DFT results

## β-Si3N4, Al_Si-C_Si, charge 0, spin 1/2, about C1 symmetry, nucleus: N with 3 Si at 1.74 to 1.75 Å, 2.82 Å from the atom with the most spin
HSE06 hybrid DFT results
smallest-magnitude principal value of the ¹⁴N hyperfine tensor: 1.96 MHz
nitrogen-14 hyperfine interaction tensor eigenvalue with the middle absolute value: 1.97 MHz
largest-magnitude principal value of the ¹⁴N hyperfine tensor: 11.2 MHz
core spin-polarisation contribution to the ¹⁴N Fermi contact term: -2.86 MHz